First-principles data

With r2SCAN on HSE06 geometries, we obtain for In on Hf's site next to Si on Hf's site in monoclinic HfO2 [P21/c] (charge 0, spin 1/2, about C1 symmetry, nucleus: O with 1 Si at 1.83 Å and 2 Hf at 2.11 Å, 2.48 Å from the atom with the most spin) (remark: a lower, rearranged state exists) a nuclear quadrupole coupling constant of ¹⁷O of -2.72 MHz and a site spin magnetisation (Voronoi-cell integration) of 0.022 electrons. With r2SCAN on HSE06 geometries, we obtain for a defect pair of an O interstitial and Ge on the Zr site in monoclinic zirconium(IV) oxide [#14] (charge +1, spin 1/2, about C1 symmetry, nucleus: O with 4 Zr at 2.14 to 2.28 Å, 2.79 Å from the atom with the most spin) a nuclear quadrupole coupling constant of ¹⁷O of -0.81 MHz and a site spin magnetisation (Voronoi-cell integration) of 0.020 electrons. With r2SCAN on HSE06 geometries, we obtain for a defect pair of Ti on the Mg site and Sc on the Mg site in magnesium monoxide [#225] (charge +1, spin 1, about C2v symmetry, nucleus: O with 1 Sc at 2.13 Å and 5 Mg at 2.13 Å, 4.65 Å from the atom with the most spin, mean of 2 alike) a nuclear quadrupole coupling constant of ¹⁷O of -0.22 MHz and a site spin magnetisation (Voronoi-cell integration) of 0.007 electrons. Calculations on a defect pair of Ti on the Hf site and Si on the Hf site in zircon-type hafnium(IV) silicate (charge +1, spin 1/2, about C1 symmetry, nucleus: O with 1 Si at 1.64 Å and 2 Hf at 2.14 to 2.24 Å, 2.54 Å from the atom with the most spin) with r2SCAN on HSE06 geometries (remark: the sign means little, as η is near 1) yield a nuclear quadrupole coupling constant of ¹⁷O of -1.99 MHz. Calculations on a defect pair of a vacant La site and Hf on the La site in hexagonal lanthanum sesquioxide (charge -1, spin 1/2, about C1 symmetry, nucleus: O with 1 Hf at 2.09 Å, 1 O at 2.20 Å and 2 La at 2.41 to 2.56 Å, part of the defect, 2.2 Å from the atom with the most spin) with r2SCAN on HSE06 geometries (remark: this charge is never the stable one; not fully relaxed) yield a nuclear quadrupole coupling constant of ¹⁷O of -6.99 MHz and a site spin magnetisation (Voronoi-cell integration) of 0.454 electrons. Calculations on a defect pair of a vacant O site and Y on the Hf site in hafnium zirconate [#7] (polar orthorhombic phase, Hf and Zr in alternate (001) planes, charge 0, spin 1/2, on the O site with 2 Hf and 1 Zr at a mean 2.11 Å, about C1 symmetry, nucleus: O with 2 Hf at 2.08 to 2.34 Å and 2 Zr at 2.17 to 2.22 Å, 2.22 Å from the atom with the most spin) with r2SCAN on HSE06 geometries (remark: the sign means little, as η is near 1) yield a nuclear quadrupole coupling constant of ¹⁷O of 1.00 MHz. With r2SCAN on HSE06 geometries, we obtain for a defect pair of Li on the Zn site and Cu on the Zn site in wurtzite zinc monoxide [#186] (charge -1, spin 1/2, about Cs symmetry, nucleus: O with 3 Zn at 1.95 to 1.96 Å and 1 Cu at 2.00 Å, 2.0 Å from the atom with the most spin) (remark: the sign means little, as η is near 1) a nuclear quadrupole coupling constant of ¹⁷O of -1.06 MHz. With HSE06, we obtain for a defect pair of interstitial Cu and Mg on the Al site in alpha-aluminum(III) oxide (charge +1, spin 1/2, about C1 symmetry, nucleus: O with 3 Al at 1.87 to 2.08 Å, 1 Cu at 1.94 Å and 1 Mg at 2.08 Å, 1.94 Å from the atom with the most spin) (remark: the sign means little, as η is near 1) a nuclear quadrupole coupling constant of ¹⁷O of -2.09 MHz and a ηQ of 0.91.